At the r²SCAN+rVV10 level, NO adsorbed on bare Cu(100) (coverage 0.99 per nm², intact) shows a sum of the net atomic Bader charges over the adsorbate of -0.72 e, a work function change upon adsorption of 0.27 eV and an absolute Hirshfeld spin moment of the adsorbate of 0.00 μ_B.

At the optB86b-vdW on r²SCAN geometries level, Mn hopping between interstitial positions in cubic zirconium carbide (Fm-3m) shows a m_Mn at the TS of 0 μ_B.

According to RPBE//rev-vdW-DF2, Ni/Si-terminated NiSi(111) precovered with 1.9 (EtCp) per nm², with SiH2Cl adsorbed (lateral cell area: 1.54 nm²) (remark: the same calculation in rev-vdW-DF2 missed its lab check on clean surfaces; the clean surface's cell may differ in width) has a change in adsorption energy relative to the clean surface (positive = weaker binding) of -0.01 eV.

According to r²SCAN on HSE06 geometries, the Fe–Mg complex (Fe_Ga–Mg_Ga) in β-gallium oxide (C2/m) (charge +1, spin 3/2, on the Ga site with 6 O at a mean 2.00 Å and the Ga site with 6 O at a mean 2.00 Å, about C1 symmetry, nucleus: Ga with 6 O at 1.92 to 2.12 Å, 3.09 Å from the atom with the most spin) (remark: the ground state is unsure; the isotropic part lacks core polarization; in a test radical the isotropic part was over 25% off the all-electron value) has a Fermi contact term for ⁶⁹Ga of 5.06 MHz and an axial hyperfine coupling constant b of ⁶⁹Ga (with A∥ = a + 2b) of 1.01 MHz.

According to DD-r²SCAN, Ag on Ga's site in CuAu-I ordered InGaAs2 (P-4m2) (net spin 0 μB at charge 0 and 1 μB at charge -1) (remark: the spin is unsure; such values missed their lab check) has a vertical emission energy for radiative capture of an electron by the defect in charge state 0 of 0.43 eV, a vertical defect-to-conduction-band transition energy, initial charge -1 of 0.52 eV, a vertical emission energy for radiative hole capture at charge state -1 of 0.13 eV and a vertical hole photoionization energy of the defect in charge state 0 of 0.22 eV.

According to CCSD(T)//ωB97X-D3(BJ), cleavage of the CuCl–pyridine dative bond in gas-phase CuCl(py), giving CuCl + pyridine (py: pyridine) (remark: not checked against measurements) has a BDE(0 K) of 2.16 eV.

According to RPBE//rev-vdW-DF2, the ALD surface step RhF6* + B* → RhF5* + BF* on Rh(111) with 23.8 nm⁻² of preadsorbed B (lateral cell area: 1.01 nm²) (remark: the surface itself rearranges; the layer rearranges into a lower form than its reference; an adsorbed state may be short-lived; the layer has a lower arrangement that the search missed; the barrier may be too high, as the path starts above the reactants' lowest state; only an estimate, as no saddle converged; further bonds break past the saddle) has an activation barrier with respect to the separately adsorbed reactants of 2.09 eV.

According to ωB97M-V//r²SCAN+rVV10, the reaction Zn(CH3)2(g) → ZnCH3* + CH3* (dissociative adsorption; ZnCH3 goes to the As atom and CH3 to the Ga atom) at two top atoms that face each other across a trough (bare Ga and bare As) on clean GaAs(110) (1.35 nm² cell) (remark: not checked against measurements) has a reactant adsorption energy (negative if bound) of -0.68 eV and a reaction energy with the separated reactants as the zero of energy, to the product of -0.88 eV.

According to PBEsol, Mo diffusion along the coincidence interface of Ru(0001) with Si-terminated 3C-SiC(111) (4:3 coincidence cell, rotation angle 30°, SiC strained by 1.4% and 1.4%) (remark: the same calculation in r2SCAN missed its lab check; an idealized interface) has an E_seg relative to the most stable bulk Ru site (negative = bound) of -0.46 eV.

According to ωB97M-V//PBE0-D3(BJ), the gas-phase reaction Cu(C5Me5)2 → Cu(C5Me5) + C5Me5 (remark: not checked against measurements; the functionals disagree widely) has a ΔG_rxn at 700 K and 1 bar of 76 kJ/mol.

At the HSE06 ΔSCF on r²SCAN+rVV10 geometries level, an Al atom (in CH3AlCl; bonded to C and Cl, and to 3 O of the surface) of the adsorbed product of the step O-H* + AlMe2Cl → O-AlMeCl* + CH4 on hydroxylated monoclinic HfO2(001), with 7.6 bridging OH per nm² (coverage 0.95 per nm²) (remark: its lab check passed, but had no case like this; its calibration, in a metal, may not carry over; the product may have lower forms) shows an Al 2p3/2 BE (vs. E_vac of the adsorbate-free surface, one-point calibration to experiment) of 78.57 eV.

According to B3LYP-D4/C-PCM, the reaction in which H2SO5 oxidises the Ge–Ge bond of the germanium model fragment GeH(OH)2-GeH3 in an aqueous medium (stepwise oxidation mechanism, with 3 additional explicit waters, etchant as a preformed complex at 1 M) (remark: this method missed its lab check; B3LYP-D4 and ωB97M-V disagree, so the saddle may be misplaced; ωB97M-V's barriers for Ge and SiGe are far above those from measured etch rates) has a G(top) − G(bottom) at 25 °C for the two points that set the ωB97M-V barrier of 63.7 kJ/mol.

According to r2SCAN, an In atom (bonded to 6 O; 3.54 Å from the defect) at an O vacancy with two H 4.3 Å away (charge 0; as two H on metals; the missing O was bonded to 4 In; the metals nearest to the vacant site are In at 2.2 Å, In at 2.7 Å, In at 2.7 Å, In at 2.9 Å and Zn at 3.0 Å) in amorphous In-Zn oxide (In:Zn = 1:2) (remark: such values missed their lab check, which had only other elements; a learned potential made the glass; includes a lasting rearrangement of the glass) has a ¹¹⁵In nuclear quadrupole coupling constant (C_Q) of -124 MHz and a quadrupolar asymmetry of 0.81.

According to r²SCAN with HSE06 band edges, an interstitial Ru atom (Ru_i) in cubic ordered Ga0.25Al0.75P (P-43m) (ordered alloy) (remark: a lower state may be missing) has a ZPL (h⁺ capture at q = 0) of 1.31 eV, a structural relaxation energy after a defect of charge 0 captures a hole of 0.20 eV, a ⟨ħω⟩ (h⁺ capture, initial q = 0) of 36 meV, a Huang–Rhys factor (lower bound) for hole capture in the 0 charge state of 5.6, a classical energy barrier for hole capture by multiphonon emission at charge 0 of 1.53 eV and an emission linewidth at 300 K for hole capture by the 0 charge state of 0.26 eV.

According to HSE06, Ag on Si's site in 3C-SiC (F-43m) (net spin 3 μB at charge 0 and 2 μB at charge -1) (remark: the spin is unsure; such barriers missed their lab check, and real ones can be far lower) has an electron capture barrier from Marcus theory (initial charge state 0) of 0.14 eV, a classical barrier for hole capture at charge state -1 (configuration-coordinate diagram) of 2.11 eV and a Marcus barrier for valence-band hole capture by the -1 charge state of 1.78 eV.

According to r2SCAN, Be on the Ga site (Be_Ga) in zinc-blende gallium phosphide (F-43m) (charge -1, atom: P with 1 Be at 2.21 Å and 3 Ga at 2.35 Å, 2.2 Å from the defect) has a QTAIM atomic charge of P in the ground state of -1.02 e and a P Bader charge variation ΔQ with respect to the perfect lattice of -0.22 e.

According to r²SCAN+rVV10, a coherent, periodic (001) multilayer of perovskite-phase SrTiO3 and SrHfO3 (unstressed stack of alternating 1- and 3-cation-plane slabs, Pc) (remark: not checked against measurements) has a proportion of the valence band edge derived from oxygen states of 0.96, a CBM Ti fraction of 0.85 and a CBM O fraction of 0.12.

According to r²SCAN+rVV10, PH3 adsorbed on bare TiC(100) (coverage 0.82 per nm², intact) (remark: at best metastable, as a reacted form is lower in r2SCAN+rVV10) has a shortest P_ads–Ti_surf bond distance of 2.65 angstrom and a maximum change in P–H bond length upon adsorption of -0.005 angstrom.

According to rev-vdW-DF2, C2H6 adspecies on the Al termination of Ni2Al3(10-11) (remark: this method missed its lab check) has a ΔE_ads (negative for stable adsorption) of -0.22 eV and a formation energy relative to CH4(g) and H2(g) of 0.49 eV.

According to r2SCAN, Bi on the Y site (Bi_Y) in C-type yttrium oxide (charge-state-specific ground-state geometry) (remark: its two charges lie on unlike sites or axes; not checked against measurements) has a (0/2-) thermodynamic transition level above the valence band edge of 3.91 eV, a d(E_T − E_V)/dp, 0/-2 level of 36 meV/GPa and a pressure coefficient of E_C − ε(0/-2) of -8 meV/GPa.

At the HSE06 level, an interstitial Pt atom (Pt_i) in hexagonal cadmium sulfide shows a Pt–S nearest-neighbour bond length for charge +2 of 2.40 angstrom, a Pt–S nearest-neighbour bond length for charge +1 of 2.24 angstrom and a Pt–S nearest-neighbour bond length for charge 0 of 2.29 angstrom.

At the DD-r²SCAN level, C on the O site (C_O) in wurtzite zinc oxide (P63mc) (M_tot = 0 μ_B at q = +6, M_tot = 1 μ_B at q = +5, metastable state at q = +6) (remark: one charge is never the lowest (negative U); an unsure charge correction; such values missed their lab check) shows a reorganization energy in charge state +6, from the optimized geometry of charge state +5 of 1.64 eV.

According to r²SCAN+rVV10, the band of the O-H stretch of hydrogen-bonded OH bonded to two Zn (one mode per cell) at the reacting site after the step O-H* + AlMe3 → O-AlMe2* + CH4 on amorphous InGaZnO4 surface with 6.9 OH groups per nm² (A_cell = 1.2 nm²) (remark: not checked against measurements; one small patch, and a learned potential made the glass; the product may have lower forms) has an IR intensity per cell from the dynamic dipole normal to the surface of 25 km/mol.

According to ωB97X-D3(BJ), the reactant complex of the gas-phase ligand exchange Ti(N(CH3)2)2Cl2 + SiH3N(CH3)2 → Ti(N(CH3)2)3Cl + SiH3Cl (singlet) has a S − ΣS(free reactants) at 298 K, 1 bar of -213.5 J/(mol K) and a sum of Hirshfeld charges on the atoms of the first reactant of -0.09 e.